Calculated properties

Compound	Symmetry	System	Functional	Remark	Result
Sr$_2$Cu$_3$O$_4$Br$_2$	I4/mmm, No. 139	N dopant on an O site, 25% N doping	optB86b-vdW	doubtful	density of states N(E) averaged over approximately E$_F$ ± 0.4 eV 0.396 states/eV per atom; M$_{tot}$ per cell 0.000 μ_B; highest spin moment of any atom 0.000 μ_B
TiIrSi$_2$ (010)	Pmc2$_1$, No. 26	9.3 Å slab	LDA+SOC	-	calculated E$_g$ 0.00 eV
SnPtS$_4$	C2/m, No. 12	two-dimensional (2D) nanosheet, 3-layer stack	HSE	-	EA 4.86 eV
In$_5$NAs$_4$	R3m, No. 160	-	r²SCAN	-	density of states N(E) averaged over approximately E$_F$ ± 0.2 eV 0.080 states/eV per atom